Simulation summary

Within r²SCAN-D4//ωB97X-D3(BJ) (ωB97X-V for some structures), the gas-phase protolysis Ru(CH3)Cp(CO)2 + HCl → Ru(CH3)Cl(CO)2 + CpH (remark: the same calculation in ωB97M-V missed its lab check on activation energies; part of the path wasn't followed, so the barrier may be higher) is found to have an enthalpy of activation at 298 K (singlet pathway, from separated reactants) of 101.2 kJ mol⁻¹.

the gas-phase reaction Al(C2H5)Cl2 + HCl → AlCl3 + C2H6 was studied in ωB97M-V//ωB97X-D3(BJ), where its ratio of the Eckart tunneling-corrected to the uncorrected rate constant for the highest TS at 100 °C equals 1.5, its ratio of the Eckart tunneling-corrected to the uncorrected rate constant for the highest TS at 200 °C equals 1.3, its ratio of the Eckart tunneling-corrected to the uncorrected rate constant for the highest TS at 300 °C equals 1.2 and its ratio of the Eckart tunneling-corrected to the uncorrected rate constant for the highest TS at 400 °C equals 1.1.

Within DFT-r2SCAN, an O atom (bonded to 3 In and 1 Zn; 2.55 Å from the defect) at an O vacancy holding one H (charge -1; as H on metal; the missing O was bonded to 3 In; nearest metals In at 1.9 Å, In at 2.0 Å, In at 2.7 Å, Zn at 3.0 Å and Zn at 3.1 Å) in amorphous indium-zinc oxide (2:1 In:Zn) (remark: such values missed their lab check; a learned potential made the glass; it may ionize in a larger cell; metals trap two of the electrons, and in HSE06 such forms are almost never as stable as charge +1) is found to have a ¹⁷O quadrupole coupling C_Q (eQV_zz/h) of 4.72 MHz and an asymmetry ηQ of the quadrupole coupling tensor of 0.75.

The band of the scissor of CH2 bonded to C and Ru (mixed with the C-C stretch of CH2 bonded to C and Ru; 2 modes per cell) at the reacting site after the step Ru(dmbd)(CO)3 → Ru(dmbd)(CO)2* + CO* (dmbd = 2,3-dimethylbutadiene) on clean Al(111) surface (computational cell 1.1 nm² in area) was studied in r²SCAN+rVV10 (remark: such values missed their lab check in r2SCAN+rVV10; the product may have lower forms), where its minimum harmonic wavenumber among the band's modes equals 1492 cm-1 and its harmonic frequency ω of the band's highest-frequency mode equals 1510 cm-1.

Within transition-state theory on rev-vdW-DF2//r²SCAN+rVV10, the reaction Si2H5* → SiH2* + SiH3* (decomposition of an adsorbed fragment; the group's SiH3 moves to a surface Si atom that is three or more bonds from its site, and its Si atom bonds to a surface Si atom that is two bonds from its site) at the two atoms of one dimer (Si-Si2H5 and Si-H) on otherwise bare Si(001)-(2×1) (slab model with a 2.36 nm² lateral cell) (remark: r2SCAN+rVV10 missed its lab check on barriers; a state with two lone dangling bonds may have a lower, spin-polarized form; other bonds change too; the reference surface relaxed to a lower form) is found to have a log10 of the rate constant in s⁻¹ at 400 °C of 2.6, a log10 of the rate constant in s⁻¹ at 600 °C of 4.9, a log10 of the rate constant in s⁻¹ at 800 °C of 6.3 and a log10 of the rate constant in s⁻¹ at 1000 °C of 7.3.

Within rev-vdW-DF2, solid C2F6Te2 (SMILES FC(F)(F)[Te][Te]C(F)(F)F) (crystalline molecular solid, P21/c symmetry, primitive-cell Z = 4) (remark: this method missed its lab check on differences between like compounds; melting and decomposition are ignored; this functional's sublimation energies depend on the pseudopotentials) is found to have a log10 of the vapor pressure in Pa at -75 °C of -1.7, a log10 of the vapor pressure in Pa at -25 °C of 1.9, a log10 of the vapor pressure in Pa at 25 °C of 4.2 and a T_sub(P_vap = 1 Torr) of 253 K.

Within rev-vdW-DF2//r²SCAN+rVV10, the ligand transfer F* + Si(CH3)3(NMe2) → NMe2* + SiF(CH3)3, which hands NMe2 to a top Hf atom (originally bonded to 6 F) on amorphous HfF4 (1.39 nm² cell) (remark: not checked against measurements; one site of one small amorphous model) is found to have an E_ads before reaction (negative = bound) of -1.38 eV, an energy change of reaction, separated reactants to products after desorption of -0.19 eV, a ΔE from separated reactants to adsorbed products, prior to desorption of -0.79 eV and a desorption energy of the volatile product of 0.60 eV.

Within r²SCAN+rVV10, wurtzite AlN alloyed with Mg and W at 12.5% and 4.17% of the cation sites, respectively (fully relaxed Al40Mg6W2N48 supercell, one special quasi-random structure) is found to have a mean atomic charge of Mg from Bader analysis of 1.70 e.

Within optB88-vdW//rev-vdW-DF2, adsorbed C2H5 on Al/Cu-terminated θ-CuAl2(101) (slab area 1.41 × 10⁻¹⁴ cm² per cell) (remark: not checked against measurements) is found to have a mean formation energy per adsorbate at 7.1 per nm², against CH4(g) and H2(g) of 1.21 eV.

A defect pair of gallium substituting for zirconium and nitrogen substituting for oxygen (GaZr–NO) in baddeleyite (zirconium dioxide) (charge -1, spin 1/2, on the O site with 3 Zr at a mean 2.09 Å, about C1 symmetry, nucleus: Zr with 6 O at 2.04 to 2.27 Å and 1 N at 2.20 Å, 2.2 Å from the atom with the most spin) was studied in PBEsol on HSE06 geometries (remark: this charge is never the stable one; the isotropic part lacks core polarization), where its ⁹¹Zr anisotropic hyperfine coupling constant b (A∥ = a + 2b) equals -0.97 MHz.

Within transition-state theory on r²SCAN+rVV10, an isolated Si adatom on Ag(100) (remark: this method missed its lab check on barriers; the prefactor is assumed, and may be tenfold off) is found to have a rate constant kex(25 °C) per path for exchange with a surface atom of 160000 s⁻¹, a rate constant kex(100 °C) per path for exchange with a surface atom of 5.2e+06 s⁻¹, a rate constant kex(250 °C) per path for exchange with a surface atom of 2.8e+08 s⁻¹ and a rate constant kex(400 °C) per path for exchange with a surface atom of 2.5e+09 s⁻¹.

Within LAK on r²SCAN geometries, an In atom (bonded to 5 O; 3.84 Å from the defect) at an O vacancy with one H 2.1 Å away (charge -1; as H on metal; the missing O was bonded to 2 In and 2 Zn; the metals nearest to the vacant site are Zn at 1.7 Å, In at 2.0 Å, Zn at 2.3 Å, In at 2.6 Å and Zn at 2.6 Å) in amorphous In-Zn oxide (In:Zn = 1:3) (remark: such values missed their lab check, which had only other elements; a learned potential made the glass; it may ionize in a larger cell; metals trap two of the electrons, and in HSE06 such forms are almost never as stable as charge +1) is found to have a ¹¹⁵In quadrupolar coupling constant C_Q of -128 MHz.

Within RPBE on r²SCAN geometries, dissolved Nb in ZrC (Fm-3m) (rich limits set by the pure elements or spontaneous vacancies, ignoring other compounds) (remark: not checked against measurements) is found to have a Zr-rich equilibrium activation enthalpy of interstitial diffusion, with its most stable site as the zero of energy of 10.09 eV and a C-rich equilibrium activation enthalpy of interstitial diffusion, with its most stable site as the zero of energy of 10.97 eV.

Within DFT-HSE06, a defect pair of tin substituting for germanium and a silicon vacancy defect (SnGe–VSi) in zinc-blende Si0.5Ge0.5 (an ordered alloy, charge -1, spin 1/2, about Cs symmetry, nucleus: Ge with 3 Si at 2.40 to 2.46 Å and 1 Sn at 2.94 Å, 3.75 Å from the atom with the most spin) (remark: sensitive to the k-mesh; rough, as it's sensitive to the k-mesh; the isotropic part lacks core polarization) is found to have an isotropic ⁷³Ge hyperfine constant of 36.2 MHz and a ⁷³Ge dipolar hyperfine constant T (A∥ = a_iso + 2T) of 1.74 MHz.

An O atom (bonded to C; 3.0 Å above the adsorbate-free surface's top heavy atom; one of 3 alike) of intact adsorbed Mo(CO)6 on bare monoclinic HfO2(001) (coverage 0.95 per nm²) was studied in HSE06 ΔSCF on r²SCAN+rVV10 geometries (remark: its lab check passed, but had no case like this; the surface is metastable, as it has a lower form; a bond of the surface opens), where its O 1s BE (vs. E_vac of the adsorbate-free surface, one-point calibration to experiment) equals 538.40 eV and its O 1s BE shift from the substrate signal equals 2.36 eV.

Within PBEsol on HSE06 geometries, a defect pair of phosphorus substituting for carbon and an oxygen interstitial defect (P_C–O_i) in 4H-silicon carbide (4H polytype, charge 0, spin 1/2, on the quasi-cubic site of C, about C1 symmetry, nucleus: C with 4 Si at 1.86 to 1.90 Å, 5.4 Å from the atom with the most spin) (remark: this charge is never the stable one; probably depends on the cell's size; sensitive to the k-mesh; rough, as it's sensitive to the k-mesh) is found to have a ¹³C isotropic hyperfine parameter a_iso of 46.5 MHz and a ¹³C anisotropic hyperfine parameter b (A∥ = a + 2b) of 0.85 MHz.

Within DFT-r2SCAN, an O atom (bonded to 1 In, 2 Ga and 1 Zn; 3.41 Å from the defect) at interstitial H (charge +1; as a hydroxyl; nearest metals Ga at 2.4 Å, Zn at 2.6 Å, Ga at 2.7 Å, Ga at 2.9 Å and Zn at 3.0 Å) in amorphous In-Ga-Zn oxide (In:Ga:Zn = 1:3:2) (remark: such values missed their lab check; a learned potential made the glass) is found to have a ¹⁷O quadrupole coupling C_Q (eQV_zz/h) of 3.03 MHz and an asymmetry ηQ of the quadrupole coupling tensor of 0.88.

Si2Cl6* on Si-terminated C54-TiSi2(111) precovered by Cl* at 8.8 nm⁻² (slab area 1.36 × 10⁻¹⁴ cm² per cell) was studied in rev-vdW-DF2 (remark: this method missed its lab check on clean surfaces; the surface itself rearranges; the layer rearranges into a lower form than its reference; the layer has a lower arrangement that the search missed; the search may have missed a lower arrangement of the layer; may include a further rebuilding of the surface), where its chemisorption or physisorption energy (negative if bound) equals -0.46 eV and its weakening of adsorption relative to the clean surface (positive if weaker) equals 0.03 eV.

Within PW6B95-D3(BJ)//ωB97X-D3(BJ), an intermediate minimum on the potential energy surface for the gas-phase ligand exchange ReF6 + BH3 → ReHF5 + BH2F (doublet, with both the old and the new bonds) (remark: not checked against measurements; strong spin-orbit coupling is left out) is found to have an enthalpy relative to the separated reactants at 298 K of -62.6 kJ mol⁻¹.

Within DFT-HSE06, a defect pair of a nitrogen antisite on the oxygen site and a nitrogen antisite on the oxygen site (NO–NO) in sinoite (disilicon dinitride oxide) (charge +1, spin 1/2, about Cs symmetry, nucleus: N with 1 N at 1.37 Å and 2 Si at 1.84 Å, part of the defect and with the most spin) is found to have an atomic p spin population ρp (PAW sphere) of 0.331 electrons.

Within HSE06 ΔSCF on r²SCAN geometries, a defect pair of yttrium substituting for hafnium and an oxygen vacancy defect (YHf–VO) in zircon-type hafnium silicate (charge -1, atom: Hf with 7 O at 2.09 to 2.26 Å, 2.3 Å from the defect) (remark: such values missed their lab check, which had only other elements; the frozen core may make Hf's shifts 10 to 20% too large) is found to have a Hf 4f XPS chemical shift relative to the defect-free host of -0.65 eV.

Within transition-state theory on PBE0-D3(BJ) on r²SCAN+rVV10 geometries, one Ar atom in WO3 with an amorphous structure (remark: not checked against measurements; a learned potential made the glass; its cells are open ones, with large voids; may hold only below about 10^5 Pa; uncertain by an order of magnitude or more; a real film may be far more permeable; in some cells one of the path's saddles is unconfirmed, so the barrier may be too low, or a lower path may be missing, or the top is approximate, as no saddle converged) is found to have a common logarithm of the infinite-dilution permeability in mol m⁻¹ s⁻¹ Pa⁻¹ at T = 25 °C (median of 3 supercells) of -12.0.

Si–N bond cleavage in SiF3-N(CH3)SiH3 (a cluster model of SiCN) by OH⁻ in aqueous solution (explicit solvation by 3 further H2O, 1 mol dm⁻³ etchant, by an associative mechanism) was studied in r²SCAN-D4/SMD//B3LYP-D4 (remark: this method missed its lab check; in ωB97M-V/SMD it lies below a neighboring minimum, so is no barrier from that side), where its relative Gibbs energy of the third transition state (hydrogen transfer, 25 °C, separated reactants = 0) equals -36.2 kJ mol⁻¹ and its ΔG‡ of TS4 (Si–N bond scission) measured from the separated reactants at 25 °C equals -48.1 kJ mol⁻¹.

the gas-phase ligand exchange via proton transfer RhCl(PF3)2 + HN(CH3)2 → Rh(N(CH3)2)(PF3)2 + HCl was studied in r²SCAN-D4//ωB97X-D3(BJ) (remark: the same calculation in ωB97M-V missed its lab check on transition metals' reaction enthalpies), where its ΔH_rxn at 298 K equals 51.2 kJ mol⁻¹.

Within transition-state theory on rev-vdW-DF2//r²SCAN+rVV10, the reaction Bi (second layer) + Ge (top layer) → Bi (top layer) + Ge (second layer) (direct exchange between the top two layers; the two bonded atoms swap places directly, with no adatom or vacancy to help) on clean Ge(001)-2×1 (2.56 nm² cell) (remark: not checked against measurements; its electronic state is in doubt; may be too high, as neighbouring dimers tilt alike at a saddle) is found to have a log10 of the rate constant in s⁻¹ at 300 °C of 8.0, a log10 of the rate constant in s⁻¹ at 400 °C of 8.7 and a log10 of the rate constant in s⁻¹ at 500 °C of 9.3.

SiH3Cl* dissociation to SiH2Cl* + H* over Si-precovered, Si-terminated Mo3Si(110) (8.9 adatoms/nm²) (slab area 1.35 × 10⁻¹⁴ cm² per cell) was studied in harmonic transition-state theory on RPBE//rev-vdW-DF2 (remark: the reactant is unbound in this method, so this means little), where its log10 of the forward rate constant in s⁻¹ at 200 °C equals 7.6, its log10 of the forward rate constant in s⁻¹ at 300 °C equals 8.2 and its log10 of the forward rate constant in s⁻¹ at 400 °C equals 8.7.

C on Si's site next to Ge on Si's site in beta-Si3N4 (P63/m) (net spin 0 μB at charge 0 and 1 μB at charge -1, in a metastable form at charge 0) was studied in DFT-r2SCAN (remark: from an extrapolated curve; such values missed their lab check), where its relaxation energy in charge state -1, from the equilibrium geometry of charge state 0 equals 2.06 eV and its Huang-Rhys parameter for charge state -1, from the relaxed geometry of charge state 0 equals 47.

Within r²SCAN on HSE06 geometries, a defect pair of lithium substituting for gallium and lithium substituting for gallium (LiGa–LiGa) in beta-gallium(III) oxide (charge -1, spin 1/2, on the Ga site with 4 O at a mean 1.84 Å and the Ga site with 4 O at a mean 1.84 Å, about C2 symmetry, nucleus: O with 2 Ga at 1.84 to 1.94 Å and 1 Li at 1.91 Å, with the most spin, mean of 2 alike) is found to have a ¹⁷O quadrupolar coupling constant CQ of 5.96 MHz and an integrated spin magnetization in the atom's Voronoi volume of 0.478 electrons.

Within DFT-r2SCAN, a Ga atom (bonded to 4 O; 3.12 Å from the defect) at an O vacancy holding one H (charge -1; as H on metal; the missing O was bonded to 1 In and 3 Ga; nearest metals Ga at 1.8 Å, Ga at 2.0 Å, In at 2.5 Å, Ga at 2.5 Å and Ga at 3.1 Å) in amorphous mixed oxide of indium, gallium and zinc in the atomic proportions 1:4:1 (remark: such values missed their lab check; a learned potential made the glass; metals trap two of the electrons, and in HSE06 such forms are almost never as stable as charge +1) is found to have a C_Q(⁷¹Ga) of 15.8 MHz and an asymmetry ηQ of the quadrupole coupling tensor of 0.42.

A surface Al atom (bonded to 3 N, and to N of the adsorbate; 1.6 Å below the adsorbate-free surface's top heavy atom) beside intact adsorbed SiMe3(NMe2) on AlN(0001) with 0.75 F per top-layer Al atom (adsorbed at a surface density of 1.00 × 10¹⁴ per cm²) was studied in PBEsol ΔSCF on r²SCAN+rVV10 geometries (remark: its lab check passed, but had no case like this; the slab has an unscreened polarization field; the slab's own field lowers the top's lines by roughly 0.55 eV against the substrate's; a bond of the surface opens), where its Al 2p3/2 BE shift from the substrate signal equals 0.35 eV.

A substitutional tungsten atom (WGe) in α-germanium (at the measured lattice, charge 0, spin 1, about Td symmetry, nucleus: W with 4 Ge at 2.48 Å, part of the defect and with the most spin) was studied in PBEsol on HSE06 geometries, where its integrated spin magnetization in the atom's Voronoi volume equals 1.494 electrons.

Within r²SCAN+rVV10, the band of the bend of CH bonded to two C (mixed with the C-C stretch of CH bonded to two C; the 4th highest in wavenumber of 9 such; one mode per cell) at the reacting site after the step O-H* + SiPh(OMe)3 → O-SiPh(OMe)2* + MeOH on hydroxylated alpha-Al2O3 (0001) carrying 15.3 × 10¹⁴ bridging OH/cm² (computational cell 1.4 nm² in area) (remark: the product may have lower forms) is found to have a relative contribution of the named vibration to the band of 49 %.